Computed values

- PtSeTe on PtSTe: r²SCAN+rVV10 with HSE06 band edges (remark: this method failed a lab check: barrier for holes) hole barrier from the lower sheet into the upper -0.149 eV
- YOI on MoSi2N4: r²SCAN+rVV10 with HSE06 band edges (remark: this method failed a lab check: barrier for holes) hole barrier from the lower sheet into the upper 0.896 eV
- 1L-germanium diiodide/1L-magnesium thioaluminate: r²SCAN+rVV10 with HSE06 band edges (remark: this method failed a lab check: barrier for holes) hole barrier from the lower sheet into the upper 0.304 eV
- 1L-In2Se3-tet/1L-arsenene: r²SCAN+rVV10 with HSE06 band edges (remark: this method failed a lab check: barrier for holes) hole barrier from the lower sheet into the upper -0.215 eV
- 1L-magnesium hydroxide/1L-MoSeTe: r²SCAN+rVV10 with HSE06 band edges (remark: this method failed a lab check: barrier for holes) hole barrier from the lower sheet into the upper 0.736 eV
- 1L-W₀.₅Mo₀.₅Te₂/1L-hafnium diselenide: r²SCAN+rVV10 with HSE06 band edges (remark: this method failed a lab check: barrier for holes) hole barrier from the lower sheet into the upper -0.876 eV
- GaGeTe on WSeTe: r²SCAN+rVV10 with HSE06 band edges (remark: this method failed a lab check: barrier for holes) hole barrier from the lower sheet into the upper 0.635 eV
- 1L-WSi₂N₄/1L-platinum diselenide: r²SCAN+rVV10 with HSE06 band edges (remark: this method failed a lab check: barrier for holes) hole barrier from the lower sheet into the upper -0.134 eV
- 1L-lanthanum oxybromide/1L-PtSTe: r²SCAN+rVV10 with HSE06 band edges (remark: this method failed a lab check: barrier for holes) hole barrier from the lower sheet into the upper 2.99 eV
- MoTe2 on GeSe: r²SCAN+rVV10 with HSE06 band edges (remark: this method failed a lab check: barrier for holes) hole barrier from the lower sheet into the upper 0.120 eV
- 1L-platinum ditelluride/1L-molybdenum ditelluride: r²SCAN+rVV10 with HSE06 band edges (remark: this method failed a lab check: barrier for holes) hole barrier from the lower sheet into the upper -0.611 eV
- ScOBr on arsenene: r²SCAN+rVV10 with HSE06 band edges (remark: this method failed a lab check: barrier for holes) hole barrier from the lower sheet into the upper 2.44 eV
- PbO on MoSeTe: r²SCAN+rVV10 with HSE06 band edges (remark: this method failed a lab check: barrier for holes) hole barrier from the lower sheet into the upper 0.421 eV
- 1L-zirconium triselenide/1L-BiITe: r²SCAN+rVV10 with HSE06 band edges (remark: this method failed a lab check: barrier for holes) hole barrier from the lower sheet into the upper -0.00289 eV
- 1L-carbon monofluoride/1L-gallium selenide: r²SCAN+rVV10 with HSE06 band edges (remark: this method failed a lab check: barrier for holes) hole barrier from the lower sheet into the upper 2.63 eV
- SnSe2 on WSe2: r²SCAN+rVV10 with HSE06 band edges (remark: this method failed a lab check: barrier for holes) hole barrier from the lower sheet into the upper 1.23 eV
- 1L-PtSeS/1L-W₀.₇₅Mo₀.₂₅S₂: r²SCAN+rVV10 with HSE06 band edges (remark: this method failed a lab check: barrier for holes) hole barrier from the lower sheet into the upper 0.747 eV
- 1L-arsenene/1L-lead iodide: r²SCAN+rVV10 with HSE06 band edges (remark: this method failed a lab check: barrier for holes) hole barrier from the lower sheet into the upper -1.11 eV
- PtS2 on PtSeS: r²SCAN+rVV10 with HSE06 band edges (remark: this method failed a lab check: barrier for holes) hole barrier from the lower sheet into the upper 0.185 eV
- 1L-molybdenum disulfide/1L-molybdenum diselenide: r²SCAN+rVV10 with HSE06 band edges (remark: this method failed a lab check: barrier for holes) hole barrier from the lower sheet into the upper 0.625 eV
- PbO on ZrS2: r²SCAN+rVV10 with HSE06 band edges (remark: unreliable, as it has next to no gap; this method failed a lab check: barrier for holes) hole barrier from the lower sheet into the upper -1.15 eV
- 1L-W₀.₇₅Mo₀.₂₅Te₂/1L-HfSeS: r²SCAN+rVV10 with HSE06 band edges (remark: unreliable, as it has next to no gap; this method failed a lab check: barrier for holes) hole barrier from the lower sheet into the upper -1.23 eV
- 1L-molybdenum disulfide/1L-ZrSSe: r²SCAN+rVV10 with HSE06 band edges (remark: this method failed a lab check: barrier for holes) hole barrier from the lower sheet into the upper -0.0755 eV
- 1L-PtSeTe/1L-W₀.₂₅Mo₀.₇₅Te₂: r²SCAN+rVV10 with HSE06 band edges (remark: this method failed a lab check: barrier for holes) hole barrier from the lower sheet into the upper -0.227 eV
- 1L-MoTeSe/1L-tungsten diselenide: r²SCAN+rVV10 with HSE06 band edges (remark: this method failed a lab check: barrier for holes) hole barrier from the lower sheet into the upper 0.500 eV
- 1L-yttrium oxyiodide/1L-tungsten ditelluride: r²SCAN+rVV10 with HSE06 band edges (remark: this method failed a lab check: barrier for holes) hole barrier from the lower sheet into the upper 2.18 eV
- 1L-magnesium hydroxide/1L-MoSTe: r²SCAN+rVV10 with HSE06 band edges (remark: this method failed a lab check: barrier for holes) hole barrier from the lower sheet into the upper 0.962 eV
- 1L-tin diselenide/1L-SnSb₂Te₄: r²SCAN+rVV10 with HSE06 band edges (remark: unreliable, as it has next to no gap; this method failed a lab check: barrier for holes) hole barrier from the lower sheet into the upper 1.32 eV
- 1L-tin monoxide/1L-PbFI: r²SCAN+rVV10 with HSE06 band edges (remark: this method failed a lab check: barrier for holes) hole barrier from the lower sheet into the upper -0.866 eV
- PtSeS on MgAl2Se4: r²SCAN+rVV10 with HSE06 band edges (remark: this method failed a lab check: barrier for holes) hole barrier from the lower sheet into the upper 1.29 eV
- 1L-W₀.₇₅Mo₀.₂₅S₂/1L-WTeS: r²SCAN+rVV10 with HSE06 band edges (remark: this method failed a lab check: barrier for holes) hole barrier from the lower sheet into the upper -0.0488 eV
- MoSeTe on Mo0.25W0.75Se2: r²SCAN+rVV10 with HSE06 band edges (remark: this method failed a lab check: barrier for holes) hole barrier from the lower sheet into the upper -0.321 eV